Calculated properties

We ran PBEsol0 on Bi3TaLi12O16 (R3m) (remark: doubtful: it includes the strain energy of another functional's geometry) and found that its energy of mixing from Li3BiO4 and Li3TaO4 in the I-43m structure is -0.467 meV/atom.